Q: What does DFT (PBEsol) give for Hg2ZnMgSeTe3 (Pmm2, no. 25)?
A: The B0 is 44 GPa.

Task: estimate the HSE06 hybrid DFT result for the Ga2InP2Sb(010) surface (Cm, no. 8) (4.1 Å slab).
Answer: E_vac − E_VBM 5.68 eV

Q: What does OFR2 give for Sn on the Cu site in CuO (P42/mmc, no. 131) (1-in-16 replacement) (remark: doubtful: it includes the strain energy of another functional's geometry)?
A: The substitutional energy is -0.22 eV.

Q: What does mBEEF give for Al5RhLa (P4/mmm, no. 123)?
A: The D(E) averaged from about 0.4 eV below to about 0.4 eV above EF is 0.287 states/eV per atom.

Q: What does DFT (PBEsol) give for Fe3Co2Mn (P-3m1, no. 164)?
A: The E_form is 0.06 eV atom⁻¹.

Q: What does mBEEF give for MoVTe4 (Cm) (remark: doubtful: it includes the strain energy of another functional's geometry)?
A: The E_form is -0.30 eV atom⁻¹.

Q: What does r²SCAN+D3(BJ) give for a two-dimensional crystal of Pt2TiTa2Se10 (Cm, no. 8) (1L)?
A: The cleavage energy is 0.44 J m⁻².

Task: estimate the DFT (PBEsol) result for the AgSbS2(100) surface (P2/c, no. 13) (9.8 Å slab).
Answer: electron affinity χ 4.42 eV